First-principles data

Within rev-vdW-DF2//r2SCAN+rVV10, the removal of one surface atom as Ni(g) on H-covered Ni(110) at a coverage of 2.9 H atoms/nm², starting from the clean surface (surface unit cell of 0.68 nm²) (remark: not checked against measurements; an upper bound; its electronic state is in doubt) is found to have an E_rem, lowest value among the sites found, any ligands sourced from the surface of 5.28 eV. The removal of one surface atom as HfF4(g) on initially clean m-HfO2(-111) after O → 2 F exchange at 6.9 O sites per nm² (surface unit cell of 1.31 nm²) was studied in r2SCAN+rVV10 (remark: not checked against measurements; an upper bound), where its E_rem, lowest value among the sites found, any ligands sourced from the surface equals 4.85 eV. Within HSE06//r2SCAN+rVV10, the removal of one surface atom as SiH4(g) on Si(110), each top Si atom capped by one H, after adsorption of 9.6 H nm⁻² (surface unit cell of 1.25 nm²) (remark: not checked against measurements; a rebuilt layer, which a real surface needn't reach; an upper bound) is found to have an E_rem, lowest value among the sites found, any ligands sourced from the surface of 0.47 eV. Within r2SCAN+rVV10, the removal of one surface atom as H2O(g) on initially clean bixbyite Y2O3(111) after adsorption of 1.5 HF/nm² (surface unit cell of 1.94 nm²) (remark: not checked against measurements; an upper bound) is found to have an E_rem, lowest value among the sites found, any ligands sourced from the surface of 3.38 eV. Within RPBE//r2SCAN+rVV10, the removal of one surface atom as W(g) on H-covered W(110) at a coverage of 4.7 H atoms/nm², starting from the clean surface (surface unit cell of 0.85 nm²) (remark: not checked against measurements; an upper bound) is found to have an E_rem, lowest value among the sites found, any ligands sourced from the surface of 9.05 eV. The removal of one surface atom as Cu(g) on initially bare Cu(100), after adsorbing 7.9 O per nm² (1.01 nm² cell) was studied in rev-vdW-DF2//r2SCAN+rVV10 (remark: not checked against measurements; an upper bound), where its E_rem, lowest value among the sites found, any ligands sourced from the surface equals 3.46 eV. Within rev-vdW-DF2//r2SCAN+rVV10, the removal of one surface atom as CCl4(g) on 4H-SiC(0001), with one H on each top Si atom, after adsorbing 4.1 HCl per nm² (0.98 nm² cell) (remark: not checked against measurements; a rebuilt layer, which a real surface needn't reach; an upper bound; on the hexagonally stacked one of this polytype's two terraces) is found to have an E_rem, lowest value among the sites found, any ligands sourced from the surface of 10.72 eV. The removal of one surface atom as InCl3(g) on InP(110) (initially clean) + 6.1 HCl(ads) per nm² (surface unit cell of 1.47 nm²) was studied in HSE06//r2SCAN+rVV10 (remark: not checked against measurements; a rebuilt layer, which a real surface needn't reach; an upper bound), where its E_rem, lowest value among the sites found, any ligands sourced from the surface equals 2.71 eV. Within RPBE//r2SCAN+rVV10, the removal of one surface atom as ZnF2(g) on fluorinated wurtzite-type ZnO(10-10) (restructured, F-bearing) after a surface HF uptake of 6.0 molecules/nm² (surface unit cell of 1.34 nm²) (remark: not checked against measurements; a rebuilt layer, which a real surface needn't reach; an upper bound) is found to have an E_rem, lowest value among the sites found, any ligands sourced from the surface of 1.47 eV. The removal of one surface atom as AlI3(g) on I-covered Al(110) at a coverage of 6.7 I atoms/nm², starting from the clean surface (surface unit cell of 0.90 nm²) was studied in rev-vdW-DF2//r2SCAN+rVV10 (remark: not checked against measurements; an upper bound), where its E_rem, lowest value among the sites found, any ligands sourced from the surface equals 1.61 eV. Within RPBE//r2SCAN+rVV10, the removal of one surface atom as Ni(g) on NiAl(110) surface carrying 8.7 adsorbed hydrogen atoms per nm², with no adsorbates beforehand (surface unit cell of 0.92 nm²) (remark: not checked against measurements; an upper bound) is found to have an E_rem, lowest value among the sites found, any ligands sourced from the surface of 4.76 eV. Within rev-vdW-DF2//r2SCAN+rVV10, the removal of one surface atom as NiI(g) on initially clean NiSi(010) (Pnma setting, b the shortest axis) after adsorption of 10.6 I/nm² (surface unit cell of 1.13 nm²) (remark: not checked against measurements; a rebuilt layer, which a real surface needn't reach; an upper bound; the starting surface has a lower form) is found to have an E_rem, lowest value among the sites found, any ligands sourced from the surface of 4.23 eV. Within HSE06//r2SCAN+rVV10, the removal of one surface atom as ZrF4(g) on rearranged form of fluorinated monoclinic ZrO2(-111), with F, after adsorbing 6.0 HF per nm² (1.33 nm² cell) (remark: not checked against measurements; a rebuilt layer, which a real surface needn't reach; an upper bound) is found to have an E_rem, lowest value among the sites found, any ligands sourced from the surface of 1.82 eV. The removal of one surface atom as GeF4(g) on Si0.5Ge0.5(100)-(2×1), with one H on each dimer atom, after replacing 3.3 H per nm² by F (1.23 nm² cell) was studied in HSE06//r2SCAN+rVV10 (remark: not checked against measurements; an upper bound; one random arrangement of the alloy), where its E_rem, lowest value among the sites found, any ligands sourced from the surface equals 9.02 eV. Within RPBE//r2SCAN+rVV10, the removal of one surface atom as SiCl4(g) on α-quartz SiO2(0001) with 9.7 geminal silanols per nm², after replacing 3.5 OH per nm² by Cl (surface unit cell of 1.44 nm²) (remark: not checked against measurements; an upper bound) is found to have an E_rem, lowest value among the sites found, any ligands sourced from the surface of 5.58 eV. The removal of one surface atom as TiO(g) on TiN(100) surface carrying 2.8 adsorbed oxygen atoms per nm², with no adsorbates beforehand (surface unit cell of 0.71 nm²) was studied in rev-vdW-DF2//r2SCAN+rVV10 (remark: not checked against measurements; a rebuilt layer, which a real surface needn't reach; an upper bound), where its E_rem, lowest value among the sites found, any ligands sourced from the surface equals 7.00 eV.